DFT results

DFT (r2SCAN) predicts that interstitial Zn in GaAl3P4 [P-43m] (an ordered alloy) has a Bader charge of the Zn atom (defect charge +2) of 0.64 e.